With HSEsol, we obtain for a (010) film of ScAsTe (about 8 Å thick (on the ordered crystal's own axes), with P for the outermost As) a computed E_g^dir of 0.421 eV. With HSEsol+SOC, we obtain for HfSn3S4Se4 [Cm] a computed E_g^dir of 1.228 eV.